Simulation summary

We ran HSE06-D3(BJ)//r²SCAN+rVV10 with a ωB97M-V cluster correction on the etch step (*O)3Si(OH) + HF(g) + NH3(g) → (*O)2SiF(OH) + *OH + NH3(g) (HF breaking the Si-O back bond, with NH3 as the proton's relay) on (10-10) α-quartz SiO₂ bearing 7.6 vicinal OH groups per nm² (1.31 nm² cell) (remark: not checked against measurements; a proton is already shared or passed in the adsorbed state) and found that its co-adsorption energy of the two reactant molecules (negative if bound) is -1.63 eV.